At the DFT (r2SCAN) level, Al$_6$Zn$_2$Rh [P$\bar{6}$2m, no. 189] shows an interband ε$_2$ at 3 eV of 21 and an interband ε$_2$ at 5 eV of 5.3.

According to DFT (r2SCAN), Au$_6$Pd$_5$Zr [Immm, no. 71] has an interband ε$_2$ at 3 eV of 13 and an interband ε$_2$ at 5 eV of 6.1.

At the DFT (r2SCAN) level, VB [Pnma] shows an interband ε$_2$ at 3 eV of 18 and an interband ε$_2$ at 5 eV of 13.

According to DFT (r2SCAN), Ti3Pd2Al3 [Immm] has an interband ε$_2$ at 0.5 eV of 66, an interband ε$_2$ at 0.75 eV of 51, an interband ε$_2$ at 1 eV of 38, an interband ε$_2$ at 1.25 eV of 31, an interband ε$_2$ at 1.5 eV of 30 and an interband ε$_2$ at 2 eV of 22.

At the DFT (r2SCAN) level, Ag$_4$CaBa [P6/mmm, no. 191] shows an interband ε$_2$ at 3 eV of 5.3 and an interband ε$_2$ at 5 eV of 3.8.

At the DFT (r2SCAN) level, AlPt$_7$Ca$_2$Si$_3$ [I$\bar{4}$m2, no. 119] shows an interband ε$_2$ at 0.5 eV of 30, an interband ε$_2$ at 0.75 eV of 37, an interband ε$_2$ at 1 eV of 32, an interband ε$_2$ at 1.25 eV of 32, an interband ε$_2$ at 1.5 eV of 32 and an interband ε$_2$ at 2 eV of 25.

At the DFT (r2SCAN) level, InPdScLi [F$\bar{4}$3m, no. 216] shows an interband ε$_2$ at 0.5 eV of 12, an interband ε$_2$ at 0.75 eV of 3.3, an interband ε$_2$ at 1 eV of 2.0, an interband ε$_2$ at 1.25 eV of 2.4, an interband ε$_2$ at 1.5 eV of 7.6 and an interband ε$_2$ at 2 eV of 18.

At the DFT (r2SCAN) level, Al$_2$TiHf [P4/mmm, no. 123] shows an interband ε$_2$ at 0.5 eV of 39, an interband ε$_2$ at 0.75 eV of 40, an interband ε$_2$ at 1 eV of 23, an interband ε$_2$ at 1.25 eV of 19, an interband ε$_2$ at 1.5 eV of 17 and an interband ε$_2$ at 2 eV of 17.